Calculated properties

## Rh(Me-amd)(CO)2 + SiH2Cl2 → RhH(Me-amd)(SiHCl2)(CO)2 (oxidative addition, gas phase), Me-amd: N,N'-dimethylacetamidinate
PW6B95-D3(BJ)//ωB97X-D3(BJ) results
remark: the same calculation in ωB97M-V missed its lab check on activation energies
activation enthalpy at 298 K (from separated reactants, singlet path): 33.9 kJ/mol

## vapor-phase addition of SiH4 to the molybdenum complex Mo((CH3)3CN)2(N(CH3)2)2 to form Mo((CH3)3CNH)((CH3)3CN)(N(CH3)2)2(SiH3)
ωB97M-V//ωB97X-D3(BJ) results
remark: not checked against measurements
activation enthalpy at 298 K (from separated reactants, singlet path): 172.9 kJ/mol

## the gas-phase protolysis GeCl3OH + H2O → GeCl2(OH)2 + HCl
PBE0-D3(BJ)//ωB97X-D3(BJ) results
remark: the same calculation in ωB97M-V missed its lab check on activation energies
activation enthalpy at 298 K (from separated reactants, singlet path): 60.9 kJ/mol

## Pt(CH2CHCH2)2 + SiH4 → PtH(CH2CHCH2)2(SiH3) (gas phase, oxidative addition)
CCSD(T)//ωB97X-D3(BJ) results
remark: the same calculation in ωB97M-V missed its lab check on activation energies; its basis overbinds saddles with such heavy atoms, so the barrier is probably too low
activation enthalpy at 298 K (from separated reactants, singlet path): 33.1 kJ/mol

## the gas-phase ligand exchange MoI4 + SiH(CH3)3 → MoHI3 + SiI(CH3)3
r2SCAN-D4//ωB97X-D3(BJ) results
remark: not checked against measurements
activation enthalpy at 298 K (from separated reactants, triplet path): 79.3 kJ/mol

## Ru(NH2)Cl3 + NH3 → Ru(NH2)2Cl2 + HCl (gas-phase protonolysis)
PBE0-D3(BJ)//ωB97X-D3(BJ) results
remark: the same calculation in ωB97M-V missed its lab check on activation energies; the saddle lies below the separated products
activation enthalpy at 298 K (from separated reactants, singlet path): -1.0 kJ/mol

## SiCl2F2 + HF → SiClF3 + HCl (gas-phase protonolysis)
CCSD(T)//ωB97X-D3(BJ) results
remark: the same calculation in ωB97M-V missed its lab check on activation energies
activation enthalpy at 298 K (from separated reactants, singlet path): 116.0 kJ/mol

## gas-phase reaction Ru(dmpd)2 + Si(NH2)4 → Ru(dmpd)(NH2) + Si(NH2)3(CH(C(CH2)(CH3))2), second reactant: a molecular model of an amino group; surface modeled: silicon nitride; dmpd: 2,4-dimethylpentadienyl
r2SCAN-D4//ωB97X-D3(BJ) results
remark: not checked against measurements; the saddle lies below the separated products; another of the model's groups binds in the highest saddle, which may lie too low; a lower saddle may exist
activation enthalpy at 298 K (from separated reactants, singlet path): 188.3 kJ/mol

## Ga(C2H5)2Cl + HCl → Ga(C2H5)Cl2 + C2H6 (gas-phase protonolysis)
PBE0-D3(BJ)//ωB97X-D3(BJ) results
remark: the same calculation in ωB97M-V missed its lab check on activation energies
activation enthalpy at 298 K (from separated reactants, singlet path): 18.8 kJ/mol

## gas-phase ligand exchange AlH(CH3)2 + Si(CH3)3(N(CH3)2) → Al(N(CH3)2)(CH3)2 + SiH(CH3)3
r2SCAN-D4//ωB97X-D3(BJ) results
remark: not checked against measurements
activation enthalpy at 298 K (from separated reactants, singlet path): -20.9 kJ/mol

## the gas-phase protolysis SiF3OH + H2O → SiF2(OH)2 + HF
PBE0-D3(BJ)//ωB97X-D3(BJ) results
remark: the same calculation in ωB97M-V missed its lab check on activation energies
activation enthalpy at 298 K (from separated reactants, singlet path): 83.9 kJ/mol

## exchange reaction WF6(g) + Ga(CH3)3(g) → W(CH3)F5(g) + Ga(CH3)2F(g)
ωB97M-V//ωB97X-D3(BJ) (ωB97X-V for some structures) results
remark: not checked against measurements
activation enthalpy at 298 K (from separated reactants, singlet path): 51.5 kJ/mol

## Al(C2H5)F2 + HF → AlF3 + C2H6 (gas-phase protonolysis)
ωB97M-V//ωB97X-D3(BJ) results
remark: this method missed its lab check on activation energies
activation enthalpy at 298 K (from separated reactants, singlet path): -23.4 kJ/mol

## gas-phase protolysis MoCp2Cl2 + HCl → MoCpCl3 + CpH
r2SCAN-D4//ωB97X-D3(BJ) results
remark: the same calculation in ωB97M-V missed its lab check on activation energies; part of the path wasn't followed, so the barrier may be higher
activation enthalpy at 298 K (from separated reactants, triplet path): 86.0 kJ/mol

## protolysis of CpRh(C2H4)2 by CH3SH in the gas phase, giving Rh(C2H4)2(CH3S) and cyclopentadiene
PBE0-D3(BJ)//ωB97X-D3(BJ) results
remark: the same calculation in ωB97M-V missed its lab check on activation energies; the saddle lies below the separated products; part of the path wasn't followed, so the barrier may be higher
activation enthalpy at 298 K (from separated reactants, singlet path): 83.0 kJ/mol

## SiCl(CH3)3 + CH3 → SiCl(CH2)(CH3)2 + CH4 (abstraction, gas phase)
r2SCAN-D4//ωB97X-D3(BJ) results
remark: the same calculation in ωB97M-V missed its lab check on activation energies
activation enthalpy at 298 K (from separated reactants, doublet path): 36.8 kJ/mol